Computed values

isolated Cu adatom on Ta(110) whose top layer contains Ag at a fraction of 1/4 by RPBE (remark: the same calculation in r2SCAN+rVV10 missed its lab check on metal adatoms; the added element's arrangement is assumed) -> E_ads (vs. isolated atom, negative = bound) -3.085 eV
the gas-phase ion-pair formation e⁻ + TeBr(NH2) → TeBr⁺ + NH2⁻ + e⁻ by r2SCAN-D4//ωB97X-D3(BJ) (remark: not checked against measurements) -> 0 K thermochemical limit for the reaction 10.23 eV